First-principles data

Calculations on an O atom (neighbours Ga at 1.84 Å (which has 3 O), Ga at 1.87 Å (4 O), Zn at 1.97 Å (5 O); 2.88 Å from the defect) at an O vacancy holding two H (charge 0; as two H on metals; the missing O was bonded to 1 In, 1 Ga and 1 Zn; nearest metals Ga at 2.2 Å, Zn at 2.2 Å, In at 2.3 Å, Zn at 3.3 Å and Zn at 3.5 Å) in amorphous In-Ga-Zn oxide (In:Ga:Zn = 1:3:6) with DFT-r2SCAN (remark: not checked against measurements; a learned potential made the glass; with the core hole its sign may differ) yield an initial-state O 1s binding-energy shift (relative to its element's mean in the defect-free film) of 0.05 eV and an initial-state O 1s binding-energy shift (relative to the same atom without the defect) of -0.41 eV.